Calculated properties

DFT (r2SCAN) gives the neutral Cd vacancy in orthorhombic BaCdO2 (Pnma) (Cd-rich conditions) a ΔEf of 4.06 eV. DFT (r2SCAN) gives the neutral N vacancy in rhombohedral BLaN2 (R-3c) (N-rich conditions) a ΔEf of 4.48 eV. DFT (r2SCAN) predicts that the neutral B vacancy in rhombohedral B2O6SrZr (R-3) (B-rich conditions) has a ΔEf of 9.65 eV. DFT (r2SCAN) predicts that a neutral O vacancy in SrTcO3 (Pnma) (O-rich) has a ΔEf of 4.76 eV. DFT (r2SCAN) predicts that the neutral Te vacancy in tetragonal Al2GeTe (I-42d) (Te-rich conditions) has a ΔEf of 3.89 eV. DFT (r2SCAN) predicts that the neutral Ca vacancy in orthorhombic Ca2Ge3Pd4 (Cmce) (Ca-rich conditions) has a ΔEf of 2.72 eV. DFT (r2SCAN) predicts that the neutral O vacancy in high-temperature clinoenstatite (MgO3Si) (C2/c) (O-rich conditions) has a ΔEf of 6.00 eV. DFT (r2SCAN) gives a neutral N vacancy in Sc3HfTa2N6 (Cmcm) (N-rich) a ΔEf of 3.74 eV.